Simulation summary

r2SCAN gives MgAg5Zn4 [P4/mmm] a formation enthalpy of -0.07 eV per atom.

HSE06 predicts that berlinite AlPO4 has a calculated band gap of 7.63 eV. When AlPO4 (phase not stated) is measured, the optical gap is 8.1 eV.

r²SCAN+U, with HSE06's ε∞ gives MnVSbO6 [Pbcn, no. 60] a maximum zone-center phonon frequency with LO-TO splitting of 877 1/cm and a highest principal index of refraction of 2.29.

r²SCANh predicts that GaSb3O6 [Cc] has an εs of 16.1.

r2SCAN predicts that Mg4TeSe3 [R3m] has a modulus of rigidity (G) of 17 GPa and a Young's modulus of 44 GPa.

r2SCAN gives Cu2Al2TeSe3 [C2, no. 5] a lattice contribution to the thermal conductivity at room temperature, maximized over direction (Boltzmann equation, r2SCAN functional) of 6.13 W/(m K).

r2SCAN predicts that Cr2VO6 [P4_2/mnm, no. 136] has a spectral width of the hyperbolic region of 0.00 eV, a CIELAB chroma C*ab of 15, a L* colour parameter of 50, an a* (+ red, − green) of 9, a CIE 1976 colour parameter b* of -12 and a total solar absorptance of a smooth, flat surface of 69 %.

r2SCAN gives ZnAlSbTe [R3m] (gap: own, wavelength: 589, thickness: 500) a calculated energy of the absorption threshold above the fundamental gap of 0.23 eV, a calculated Kane energy at the minimum direct band gap of 2.30 eV, an index of refraction n for 589 nm light of 3.25 and a birefringence value (Δn) at λ = 589 nm of 0.053.

r2SCAN predicts that Dy2Ni2Sn [P4/mbm, no. 127] has an Ep,mid/Ep,max of the three principal plasma energies of 0.63, a total solar absorptance of a smooth, flat surface of 41 %, a daylight transmittance at a film thickness of 10 nm of 25.2 %, a LSPR quality factor −ε′/ε″ (λ = 555 nm) of 0.10, a reflectivity at 555 nm of 53 % and a 555 nm reflectivity contrast between light polarizations of 2 points.

r²SCAN's bands fitted to HSE06's (with spin-orbit coupling) gives MgIn2Te4 [I-4, no. 82] a band gap used in the calculation (HSE06 with spin-orbit coupling) of 1.74 eV.

r²SCAN+rVV10 predicts that LiRhTe2 [P-3m1, no. 164] has a net spin moment of 0.00 Bohr magnetons per atom.

r²SCAN+rVV10 gives Y3Bi2Te [Immm, no. 71] an average volume per atom of 30.5 Å^3/atom.